Calculated properties

ordered Sn0.5Ge0.5O2 (P2/c, #13)
functional: r2SCAN
D_calc: 6.77 g/cc
energy above the convex hull of competing phases: 35 meV atom⁻¹
E_coh per atom: 4.89 eV per atom

AlMn8 (Fmmm, #69)
functional: r2SCAN
D_calc: 6.04 g/cc
energy above the convex hull of competing phases: 29 meV atom⁻¹
E_coh per atom: 3.32 eV per atom
DOS at the Fermi level: 0.44 per eV per atom

CGaTiV (P6_3mc, #186)
functional: r2SCAN
D_calc: 5.96 g/cc
energy above the convex hull of competing phases: -1 meV atom⁻¹
E_coh per atom: 5.67 eV per atom
DOS at the Fermi level: 0.37 per eV per atom

AsCl4Cs (P2_1, #4)
functional: r2SCAN
D_calc: 2.87 g/cc
energy above the convex hull of competing phases: 44 meV atom⁻¹
E_coh per atom: 2.79 eV per atom